Relaxed structures from a DFT study of Zr at the coincidence interface of Ru(0001) with β-Si3N4(0001)

They can include metastable forms and reference structures, such as a clean host or a free molecule. Learned potentials proposed many of the starting structures, and made any amorphous part.

A slab (N96Ru150Si72Zr), relaxed in r2SCAN with the first 67 atoms held:
319
Lattice="13.5215 0 0 -6.7608 11.71 0 0 0 35.77" pbc="T T F"
N 11.282 1.07 15.294
N 2.063 1.39 15.295
N 6.953 1.432 15.294
N 4.525 4.998 15.295
N 0.169 5.326 15.295
N 8.827 5.316 15.28
N -2.257 8.893 15.28
N 2.044 9.211 15.294
N 6.948 9.215 15.28
Si 5.221 1.648 15.429
Si -1.186 2.462 15.429
Si 9.543 3.704 15.356
Si -1.563 5.524 15.421
Si 5.563 6.399 15.421
Si 2.723 7.604 15.429
Si 5.194 9.401 15.356
Si -1.219 10.318 15.356
Si -4.003 11.5 15.421
N 4.496 0.027 15.486
N -2.228 3.9 15.486
N 4.488 7.787 15.486
N 9.013 0.001 16.692
Si 10.805 0.17 16.692
Si 7.971 1.469 16.692
N 8.974 2.833 16.679
N 2.252 3.904 16.69
Si 8.375 6.158 16.708
N -4.508 7.808 16.66
Si -2.761 8.08 16.708
Si 7.904 9.185 16.708
Si 1.502 10.075 16.692
N -0.181 10.261 16.679
N 4.724 10.329 16.679
Si 1.597 2.174 16.758
N -0.166 2.264 16.848
N 4.882 2.631 16.848
Si 4.079 4.202 16.758
Si 1.082 5.337 16.758
N 2.041 6.818 16.848
N -2.109 6.414 16.856
N 6.606 6.427 16.856
N -4.501 10.583 16.856
Ru -3.128 5.488 18.645
Ru 6.313 7.772 18.645
Ru -3.189 10.163 18.645
Ru 2.24 0.791 18.666
Ru -0.457 0.888 18.69
Ru 6.22 3.066 18.69
Ru 9.002 3.11 18.708
Ru 4.955 5.45 18.666
Ru 7.588 5.405 18.734
Ru -0.438 5.472 18.666
Ru -1.716 7.775 18.734
Ru 0.995 7.76 18.69
Ru -0.434 10.147 18.708
Ru -5.877 10.243 18.734
Ru 4.95 10.166 18.708
Ru 4.944 0.763 18.763
Ru 3.578 3.05 18.85
Ru -1.814 3.144 18.763
Ru 0.849 3.183 18.85
Ru 2.329 5.48 18.85
Ru -4.508 7.808 18.815
Ru 3.627 7.806 18.763
Ru 7.614 0.785 18.866
Ru 10.392 0.82 18.866
Ru 2.272 10.108 18.866
Zr 13.214 0.019 6.23
N 4.455 7.714 6.42
Si 4.323 9.613 6.428
N 11.247 3.904 6.489
N -5.659 10.151 6.541
N -2.452 11.608 6.531
Si -1.129 2.477 6.6
N 6.832 1.294 6.75
N 4.493 4.93 6.717
N 0.187 5.3 6.704
N 8.766 5.302 6.678
N -2.228 8.781 6.665
N 11.456 1.03 6.841
N 2.454 9.237 6.815
N 1.6 1.032 6.852
Si 9.587 3.946 6.936
Si -1.403 5.322 6.936
Si 5.302 6.303 6.919
Si -1.51 10.192 6.922
Si -4.297 11.29 6.932
Si 5.236 1.303 6.992
Si 2.857 7.627 6.979
N 9.002 0.021 8.045
Si 7.916 1.428 8.035
N 2.24 3.818 8.029
Si 8.285 6.184 8.021
N 9.02 7.78 8.022
Si -2.733 7.952 8.034
Si 10.74 0.252 8.146
Si 1.48 2.219 8.107
N 9.042 2.823 8.111
Si 3.988 4.045 8.053
Si 1.161 5.22 8.067
N 6.514 6.465 8.112
Si -5.354 9.299 8.072
Si 1.583 10.121 8.08
N -0.207 10.246 8.083
N 4.757 10.331 8.061
N 4.625 2.382 8.174
N -0.239 2.564 8.198
N -2.075 6.312 8.158
N 2.202 6.695 8.195
N -4.192 10.524 8.451
N 8.711 5.32 9.544
N 4.476 7.809 9.487
N 7.022 9.298 9.466
Si 5.26 9.434 9.487
N 4.617 0.002 9.625
N 11.271 1.044 9.609
N 2.018 1.399 9.612
N 7.023 1.497 9.575
Si 5.276 1.628 9.643
Si -1.226 2.489 9.598
Si 9.471 3.723 9.591
N 11.232 3.91 9.56
N 4.524 4.896 9.559
N 0.221 5.331 9.591
Si -1.536 5.506 9.629
Si 5.525 6.361 9.586
Si 2.714 7.628 9.634
N -2.171 8.766 9.555
N 1.987 9.238 9.569
Si -1.173 10.219 9.6
Si -3.906 11.554 9.733
Si 10.787 0.173 11.018
Si 7.989 1.43 11.01
Si 1.528 2.285 11.024
N 9.007 2.869 11.026
N 2.253 3.901 11.017
Si 4.008 4.087 11.011
Si 1.204 5.317 11.019
Si 8.285 6.202 10.977
N 6.517 6.385 11.018
N -4.507 7.815 10.967
Si -2.744 7.984 10.992
Si 7.989 9.257 10.964
Si 1.546 10.097 11.021
N -0.205 10.25 11.034
N 4.762 10.267 10.967
N 2.264 11.704 11.013
N -0.234 2.469 11.05
N 4.749 2.482 11.06
N -2.032 6.366 11.054
N 2.235 6.768 11.054
N -4.486 10.678 11.116
N 6.99 1.447 12.45
N 8.762 5.332 12.426
N -2.234 8.835 12.437
N 6.989 9.256 12.41
Si 5.228 9.418 12.429
N 4.507 0.005 12.519
N 11.297 1.019 12.458
N 2.012 1.427 12.475
Si 5.229 1.619 12.508
Si -1.209 2.47 12.498
Si 9.511 3.724 12.462
N -2.254 3.902 12.502
N 4.522 4.939 12.453
N 0.221 5.354 12.465
Si -1.54 5.514 12.501
Si 5.545 6.379 12.482
Si 2.75 7.615 12.504
N 4.505 7.803 12.474
N 2.023 9.225 12.455
Si -1.215 10.281 12.467
Si -4.013 11.531 12.541
N 9.017 -0.001 13.917
Si 10.782 0.173 13.885
Si 7.979 1.437 13.884
Si 1.535 2.294 13.902
N -0.22 2.467 13.946
N 4.74 2.489 13.945
N 9.016 2.871 13.891
N 2.254 3.909 13.924
Si 4.012 4.097 13.893
Si 1.209 5.333 13.897
Si 8.294 6.195 13.866
N -2.034 6.38 13.941
N 6.536 6.378 13.931
N 2.242 6.765 13.944
N 9.012 7.808 13.884
Si -2.754 7.993 13.87
Si 7.969 9.232 13.861
Si 1.531 10.094 13.885
N -0.229 10.278 13.894
N 4.738 10.264 13.876
N -4.518 10.662 13.962
Ru 0.914 1.538 20.808
Ru 3.591 1.502 20.829
Ru 6.286 1.565 20.815
Ru 11.734 1.576 20.816
Ru -0.495 3.942 20.829
Ru 4.968 3.925 20.808
Ru 7.649 3.887 20.795
Ru 10.34 3.92 20.769
Ru 0.873 6.242 20.806
Ru 9.008 6.202 20.791
Ru 3.661 6.261 20.828
Ru -3.117 8.603 20.791
Ru -0.434 8.584 20.795
Ru 2.259 8.562 20.817
Ru 4.985 8.6 20.769
Ru 7.627 8.61 20.791
Ru -1.806 10.896 20.768
Ru 6.304 10.945 20.794
Ru 8.991 1.58 20.888
Ru 2.252 3.902 20.854
Ru -1.828 6.235 20.871
Ru 6.312 6.271 20.871
Ru -4.489 10.912 20.87
Ru 0.894 10.898 20.888
Ru 3.634 10.937 20.889
Ru 2.248 0.774 22.945
Ru 0.883 3.118 22.949
Ru 3.618 3.111 22.948
Ru -0.456 5.472 22.944
Ru 2.256 5.483 22.948
Ru 4.964 5.466 22.944
Ru 7.665 5.462 22.939
Ru 10.348 5.46 22.947
Ru -1.802 7.812 22.94
Ru 6.312 7.825 22.947
Ru -3.144 10.14 22.947
Ru 7.656 10.149 22.94
Ru 4.962 0.765 22.965
Ru 7.645 0.777 22.958
Ru 10.369 0.796 22.958
Ru 13.066 0.784 22.954
Ru 6.306 3.118 22.953
Ru 9.012 3.145 22.954
Ru 11.701 3.128 22.964
Ru -4.508 7.807 22.959
Ru 0.906 7.809 22.953
Ru 3.616 7.819 22.965
Ru -0.471 10.138 22.954
Ru 2.265 10.141 22.957
Ru 4.976 10.14 22.955
Ru 0.903 1.562 25.111
Ru 3.602 1.56 25.109
Ru 6.306 1.563 25.115
Ru 9.012 1.561 25.114
Ru 11.722 1.56 25.115
Ru -0.45 3.904 25.109
Ru 2.253 3.902 25.088
Ru 4.954 3.904 25.111
Ru 7.659 3.904 25.107
Ru 10.362 3.906 25.112
Ru -1.807 6.244 25.115
Ru 0.899 6.24 25.111
Ru 3.606 6.241 25.11
Ru 6.31 6.247 25.114
Ru 9.011 6.243 25.103
Ru -3.154 8.584 25.102
Ru -0.453 8.583 25.107
Ru 2.251 8.58 25.114
Ru 4.961 8.588 25.113
Ru 7.662 8.588 25.102
Ru -4.507 10.924 25.116
Ru -1.805 10.923 25.113
Ru 0.901 10.925 25.115
Ru 3.605 10.928 25.116
Ru 6.312 10.928 25.109
Ru -0.449 0.778 27.248
Ru 2.253 0.778 27.237
Ru 4.956 0.776 27.25
Ru 7.661 0.778 27.24
Ru 10.365 0.778 27.241
Ru 0.9 3.12 27.241
Ru 3.604 3.119 27.241
Ru 6.307 3.121 27.248
Ru 9.011 3.121 27.241
Ru -0.452 5.461 27.237
Ru 2.253 5.462 27.24
Ru 4.957 5.462 27.236
Ru 7.662 5.463 27.239
Ru 10.363 5.464 27.242
Ru -1.806 7.804 27.24
Ru 0.899 7.801 27.249
Ru 6.312 7.805 27.242
Ru -3.157 10.142 27.242
Ru -0.452 10.143 27.241
Ru 2.253 10.145 27.242
Ru 4.958 10.147 27.241
Ru 7.662 10.143 27.24
Ru 11.717 3.121 27.251
Ru 3.607 7.803 27.251
Ru 9.013 7.804 27.253
Ru 0.9 1.562 29.289
Ru 3.605 1.557 29.288
Ru 6.31 1.56 29.288
Ru 9.013 1.558 29.288
Ru 11.719 1.557 29.288
Ru -0.452 3.9 29.288
Ru 2.254 3.9 29.281
Ru 4.954 3.898 29.288
Ru 7.662 3.901 29.287
Ru 10.364 3.902 29.288
Ru -1.803 6.242 29.293
Ru 0.904 6.241 29.288
Ru 3.605 6.243 29.288
Ru 6.308 6.242 29.293
Ru 9.013 6.242 29.29
Ru -3.156 8.584 29.29
Ru -0.454 8.585 29.288
Ru 2.251 8.581 29.288
Ru 4.96 8.585 29.288
Ru 7.661 8.584 29.29
Ru -4.509 10.928 29.294
Ru -1.805 10.924 29.288
Ru 0.901 10.927 29.288
Ru 3.604 10.927 29.289
Ru 6.31 10.924 29.287
